First-principles data

compound & space group & system & functional & remark & isotropic part of the ¹⁷O hyperfine tensor [MHz] & axial component of the ¹⁷O hyperfine tensor, (A∥ − A_iso)/2 [MHz] & atomic spin population (Voronoi partitioning) [electrons] \\
\hline
alpha-aluminum(III) oxide & R-3c & defect pair of a chlorine atom occupying an oxygen lattice site and a germanium atom occupying an aluminum lattice site, charge +1, spin 1/2, about C1 symmetry, nucleus: O with 3 Al at 1.85 to 2.01 Å and 1 Ge at 2.18 Å, 2.18 Å from the atom with the most spin & PBEsol on HSE06 geometries & this charge is never the stable one & -45.1 & -11.8 & 0.075 \\